Computed values

With r²SCAN+rVV10, we obtain for adsorbed TiI4 on clean CoSi2(111) with a Si–Co–Si triple layer as the outermost layer (coverage 0.91 × 10¹⁴ cm⁻², molecular state) (remark: not checked against measurements; partly dissociated, with a bond stretched by over 18%; at best metastable, as a reacted form is lower in r2SCAN+rVV10) an adsorption energy, negative when adsorption is favourable of -2.44 eV.
Calculations on a C atom (bonded to H, 2 C and La; one of 12 alike) of intact adsorbed La(iPrCp)3 on α-cristobalite SiO2(101) with 4.9 single silanols per nm² (coverage 0.61 per nm²) with r²SCAN ΔSCF on r²SCAN+rVV10 geometries (remark: its lab check passed, but had no case like this; less sure, as electrons probably drifted into a level that the hole pulls down) yield a C 1s binding energy (referenced to the vacuum level of the adsorbate-free surface, calibrated to one measured line) of 288.77 eV.